| Formula | Space group | System | Functional | Formation energy with Fermi level in mid gap [eV] |
|---|---|---|---|---|
| Zn₃MgS₄ | No. 121 | sulfur vacancy (V_S), in the growth that favours it most | r²SCAN with HSE06 band edges | 2.20 |